Simulation summary

PBEsol predicts that a (11-20) film of BeZnS2 (about 7 Å thick ({110} on the underlying cubic axes), with Se for the outermost S) has a mean NN distance of 2.121 Å, a z_max − z_min of the atomic positions of 6.391 Å and a nearest-neighbour separation between a substitutional atom and the host film of 2.156 Å.

r2SCAN predicts that F substituting for O (F_O) (next to 2 Al and 1 Pt) in PtAlO4 (#109) (1 out of 16) has a density of states within about 0.4 eV of the Fermi energy of 0.407 states/eV per atom.

PBEsol predicts that a neutral vacancy on the Rh sublattice (V_Rh) in RhCu4 (#87) (30-atom supercell) has a density of states within about 0.4 eV of the Fermi energy of 0.572 states/eV per atom.

SevenNet-0 (machine-learned potential) predicts that TlHBr2 (#140) has a lowest zone-centre optic mode frequency (negative when imaginary) of -743.9 1/cm.